Calculated properties

AgIn<sub>4</sub> in No. 87
functional: r2SCAN meta-GGA
ε<sub>2</sub> at 3 eV excluding the intraband (Drude) term: 4.8
ε<sub>2</sub> at 5 eV excluding the intraband (Drude) term: 1.6

Ti<sub>2</sub>Pd<sub>9</sub>Ge in No. 123
functional: r2SCAN meta-GGA
ε<sub>2</sub> at 3 eV excluding the intraband (Drude) term: 23
ε<sub>2</sub> at 5 eV excluding the intraband (Drude) term: 6.6

TiPdCd in No. 129
functional: r2SCAN meta-GGA
ε<sub>2</sub> at 0.5 eV excluding the intraband (Drude) term: 70
ε<sub>2</sub> at 0.75 eV excluding the intraband (Drude) term: 36
ε<sub>2</sub> at 1 eV excluding the intraband (Drude) term: 29
ε<sub>2</sub> at 1.25 eV excluding the intraband (Drude) term: 31
ε<sub>2</sub> at 1.5 eV excluding the intraband (Drude) term: 38
ε<sub>2</sub> at 2 eV excluding the intraband (Drude) term: 25

Sc<sub>2</sub>Hf<sub>2</sub>Zr in No. 166
functional: r2SCAN meta-GGA
ε<sub>2</sub> at 3 eV excluding the intraband (Drude) term: 12
ε<sub>2</sub> at 5 eV excluding the intraband (Drude) term: 6.3

Mn<sub>4</sub>GaGeC<sub>2</sub> in No. 187
functional: r2SCAN meta-GGA
ε<sub>2</sub> at 0.5 eV excluding the intraband (Drude) term: 44
ε<sub>2</sub> at 0.75 eV excluding the intraband (Drude) term: 36
ε<sub>2</sub> at 1 eV excluding the intraband (Drude) term: 31
ε<sub>2</sub> at 1.25 eV excluding the intraband (Drude) term: 26
ε<sub>2</sub> at 1.5 eV excluding the intraband (Drude) term: 27
ε<sub>2</sub> at 2 eV excluding the intraband (Drude) term: 25

Ca<sub>2</sub>InBi<sub>4</sub> in No. 139
functional: r2SCAN+rVV10
ε<sub>2</sub> at 3 eV excluding the intraband (Drude) term: 5.0
ε<sub>2</sub> at 5 eV excluding the intraband (Drude) term: 6.1

NiTiTe<sub>2</sub> in No. 64
functional: r2SCAN+rVV10
ε<sub>2</sub> at 3 eV excluding the intraband (Drude) term: 12
ε<sub>2</sub> at 5 eV excluding the intraband (Drude) term: 7.4

Ba<sub>2</sub>Pd<sub>4</sub>GeAs<sub>3</sub> in No. 115
functional: r2SCAN meta-GGA
ε<sub>2</sub> at 3 eV excluding the intraband (Drude) term: 5.2
ε<sub>2</sub> at 5 eV excluding the intraband (Drude) term: 7.0